Na$_2$CuSbS$_4$ [Amm2, no. 38], -3% biaxial strain in the (001) plane; DFT-r2SCAN; first-shell Cu bond distance (max.): 2.418 Å; lattice strain Δd/d$_0$ of the (001) planes: 4.133 %
YSc$_3$Pd$_8$Cu$_4$ [Immm, no. 71], -0.75% uniaxial strain along [001]; DFT-r2SCAN; first-shell Cu bond distance (max.): 2.923 Å; strain averaged over the two transverse directions: 0.249 %
CrCu$_3$ [Pmmn, no. 59]; DFT-PBEsol; first-shell Cu bond distance (max.): 2.636 Å
ordered Hf$_{2.5}$Zr$_{1.5}$PtCu [Cm, no. 8], at 4.5 GPa; DFT-r2SCAN; first-shell Cu bond distance (max.): 3.229 Å; relative change in volume ΔV/V$_0$: -3.006 %
La$_2$Cu$_2$Au$_3$ [C2/m, no. 12], at 3 GPa; DFT-r2SCAN; first-shell Cu bond distance (max.): 3.453 Å; relative change in volume ΔV/V$_0$: -3.036 %
Ba$_2$CuO$_3$ [Immm, no. 71], +1.2% uniaxial strain along [010]; DFT-r2SCAN; first-shell Cu bond distance (max.): 2.083 Å; strain averaged over the two transverse directions: -0.327 %
CuGaTeS [Cc], +2% biaxial strain in the (001) plane; DFT-HSE06; first-shell Cu bond distance (max.): 2.640 Å; lattice strain Δd/d$_0$ of the (001) planes: -2.233 %
epsilon1-Cu$_3$Ge, +1% uniaxial strain along [100]; DFT-r2SCAN; first-shell Cu bond distance (max.): 2.658 Å; strain averaged over the two transverse directions: -0.332 %